- HfTi2N3 (#139), (110) slab, 8.7 Å thick: DFT (PBEsol) WF 2.46 eV
- Nb4Sn4S11ClSe4 (P3m1): r2SCAN+rVV10 (remark: doubtful) DOS near EF (about ±0.4 eV) 0.322 states/eV per atom
- galena (PbS) (Fm-3m), (001) surface, 14.8 Å film: PW91 ionization potential 4.23 eV; vs experiment: PbS (Fm-3m): ionisation energy = 5 eV (photoemission threshold)
- Sn2GeSSe5, In_Sn defect (next to 2 S and 4 Se) in a sheet, with 7.14% indium: DFT (PBEsol) maximum local spin moment 0.066 μB
- Ni2Al5 (#12), (100) slab, 8.9 Å thick: DFT (PBEsol) average nearest-neighbor distance ⟨dNN⟩ 2.426 angstrom, separation of the film's two opposite outermost atomic planes 7.780 angstrom, shortest nearest-neighbor distance 2.360 angstrom
- SiP, As substituting for P (site 2 of 3) in a sheet, 1 in 18: PBE0@PBE (remark: doubtful) electron affinity χ 3.23 eV
- TiSnSe4 (#164), H_i^{×} defect, 24-atom host supercell: DFT-LDA DOS near EF (about ±0.4 eV) 0.288 states/eV per atom
- TaW2Ge2Si4 (Cm), (010) surface, 4.6 Å film: DFT (PBEsol) surface energy γ 2.15 J/m2
- hexagonal MoTe2, isolated sheet, 3-layer slab: DFT-LDA conduction-band effective mass 0.52 mₑ
- Ag2S (#63), S_Ag^{×} defect (3-fold site), (001)-oriented, in-plane biaxial strain of -2.4%, supercell size 24 atoms: DFT (PBEsol) mean radial displacement of the defect's first coordination shell (positive outward) 0.075 angstrom, largest host-atom relaxation distance 1.105 angstrom
- PtAs2 (#164), (11-20) slab, 9.0 Å thick: PW91 (remark: doubtful: it includes the strain energy of another functional's geometry) surface energy γ 0.74 J/m2
- ScTi3N4 (R-3m): DFT (PBE) bulk elastic modulus 256 GPa
- Ti2Te2P, sheet: r2SCAN+rVV10 WF 5.05 eV
- w-BN (P63mc), O substituting for N, 1 in 18: DFT (PBEsol) lattice parameter a 2.548 angstrom, lattice parameter c 4.213 angstrom, mean distance between the dopant and its 4 nearest neighbours 1.664 angstrom, volumetric strain based on volume per atom 0.608 %
- LaYTaNbO8 (C2): DFT (PBEsol) calculated bandgap energy 3.63 eV
- GaN, (110) slab, about 11 Å thick, with aluminum in place of the outermost gallium: PBE+D4 ionization potential 5.42 eV